Simulation summary

Compound & Symmetry & System & Functional & Calculated direct band gap [eV] \\
\hline
BrI & Cmcm, orthorhombic & (001)-plane biaxial strain: -3%, cell clamped out of plane & rSCAN & 1.703 \\
pyrite-type GeN$_{2}$ & - & -0.5% (001) biaxial strain & GW (G0W0@PBEsol) & 4.290 \\